{"compound": "gaseous RuH(acac)2", "system": "acac: acetylacetonate", "method": "ωB97X-D3(BJ)", "total dipole moment [D]": 0.69}
{"compound": "gaseous Fe2(CO)6(Se2)", "system": "from the crystal with space group P-1, 2 formula units per primitive cell", "method": "rev-vdW-DF2", "permanent dipole moment [D]": 2.84, "smallest harmonic vibrational wavenumber ν̃_min [cm⁻¹]": 20, "average Fe–C bond length [Å]": 1.765, "average Fe–Se bond length [Å]": 2.378, "⟨d(Fe–Fe)⟩ for bridged pairs [Å]": 2.575}
{"compound": "gaseous AsCl2(hmds)", "system": "name: (bis(trimethylsilyl)amino)dichloroarsine", "method": "ωB97M-V without VV10//ωB97X-D3(BJ)", "permanent dipole moment [D]": 3.34}
{"compound": "gaseous Hf(CH3CH2O)(CH3O)3", "method": "ωB97X-D3(BJ)", "total dipole moment [D]": 0.55}
{"compound": "gaseous MoH(CH3O)(EtCp)2", "method": "ωB97X-D3(BJ)", "total dipole moment [D]": 1.80}
{"compound": "gaseous TiC8Cl3H17N2, the monomer of Ti2(iPr-amd)2Cl6", "system": "from the P21/c polymorph, 2 formula units per primitive cell", "method": "rev-vdW-DF2", "permanent dipole moment [D]": 6.84, "smallest harmonic vibrational wavenumber ν̃_min [cm⁻¹]": 16}
{"compound": "gaseous Ta(CH3)3(NH2)2", "method": "ωB97X-D3(BJ)", "total dipole moment [D]": 0.85}
{"compound": "gaseous Cu(SiCl3)(acac)", "system": "acac: acetylacetonate", "method": "ωB97X-D3(BJ)", "total dipole moment [D]": 5.96}
{"compound": "gaseous GeH2(OCH3)2", "method": "ωB97X-D3(BJ)", "total dipole moment [D]": 0.17}
{"compound": "gaseous WH2(O)F2", "method": "ωB97X-D3(BJ)", "total dipole moment [D]": 0.50}
{"compound": "gaseous Mo(PH2)Cl4", "method": "ωB97X-D3(BJ)", "total dipole moment [D]": 2.21}
{"compound": "gaseous WO(NH2)F3", "method": "ωB97X-D3(BJ)", "total dipole moment [D]": 2.83}
{"compound": "gaseous Re(CH3)Cl4", "method": "ωB97X-D3(BJ)", "total dipole moment [D]": 1.85}
{"compound": "gaseous SiBr2(NH2)2", "method": "ωB97X-D3(BJ)", "total dipole moment [D]": 2.49}
{"compound": "gaseous Pt(acac)(OOH)", "system": "acac: acetylacetonate", "method": "ωB97X-D3(BJ)", "total dipole moment [D]": 3.93}
{"compound": "gaseous GaC13H27O2, the monomer of Ga2(C5H9O2)2(C4H9)4 (C5H9O2 has SMILES [O-]CC1CCCO1, C4H9 has SMILES [CH2-]C(C)C)", "system": "from the crystal with space group P-1, 1 formula unit per primitive cell, hypothetical packing copied from the Al analogue", "method": "rev-vdW-DF2", "permanent dipole moment [D]": 4.41, "smallest harmonic vibrational wavenumber ν̃_min [cm⁻¹]": 28}
{"compound": "gaseous SnClI", "method": "ωB97X-D3(BJ)", "total dipole moment [D]": 2.89}
{"compound": "gaseous Pt(NH2)4F2", "method": "ωB97X-D3(BJ)", "remark": "spin-contaminated", "total dipole moment [D]": 3.27}
{"compound": "gaseous Ru(OH)F4I", "method": "ωB97X-D3(BJ)", "remark": "spin-contaminated", "total dipole moment [D]": 3.21}
{"compound": "gaseous Ti(N(CH3)2)2(NH2NH)Cl", "method": "ωB97X-D3(BJ)", "total dipole moment [D]": 4.17}
{"compound": "gaseous Pt(CH3S)(MeCp)(CH3)2", "method": "ωB97X-D3(BJ)", "total dipole moment [D]": 3.30}
{"compound": "gaseous Hf(C15H28N3)(NMe2)3 (C15H28N3 has SMILES CN(C)C(=NC1CCCCC1)[N-]C1CCCCC1)", "system": "of the crystal in space group P21/c, Z = 4 (primitive cell), hypothetical packing adopted from the Ti analogue", "method": "rev-vdW-DF2", "permanent dipole moment [D]": 3.81, "average Hf–N bond length [Å]": 2.137}
{"compound": "gaseous Hf(SiHClI)I3", "method": "ωB97X-D3(BJ)", "total dipole moment [D]": 1.95}
{"compound": "gaseous Y(HCOO)Cp2", "method": "ωB97X-D3(BJ)", "total dipole moment [D]": 0.61}
{"compound": "gaseous PtOCl2(CO)2", "method": "ωB97X-D3(BJ)", "remark": "a species has a lower, rearranged form", "total dipole moment [D]": 5.85}
{"compound": "gaseous Pt(CO)3(PMe3)", "system": "name: tricarbonyl(trimethylphosphine)platinum", "method": "ωB97M-V without VV10//ωB97X-D3(BJ)", "permanent dipole moment [D]": 4.64}
{"compound": "gaseous GaMe2(iPr-amd)", "system": "name: (N,N'-diisopropylacetamidinato)dimethylgallium", "method": "ωB97M-V without VV10//ωB97X-D3(BJ)", "permanent dipole moment [D]": 3.00}
{"compound": "gaseous VCp(OH)", "system": "name: (cyclopentadienyl)(hydroxo)vanadium", "method": "ωB97M-V without VV10//ωB97X-D3(BJ)", "permanent dipole moment [D]": 0.12}
{"compound": "gaseous Pt(cod)F2", "system": "cod: 1,5-cyclooctadiene", "method": "ωB97X-D3(BJ)", "total dipole moment [D]": 8.44}
{"compound": "gaseous Ti(CH3S)F3", "method": "ωB97X-D3(BJ)", "total dipole moment [D]": 2.24}
{"compound": "gaseous Ta(C2H5)(CH3)3Cl", "method": "ωB97X-D3(BJ)", "total dipole moment [D]": 1.81}
{"compound": "gaseous W(NH2)2Cl4", "method": "ωB97X-D3(BJ)", "total dipole moment [D]": 0.01}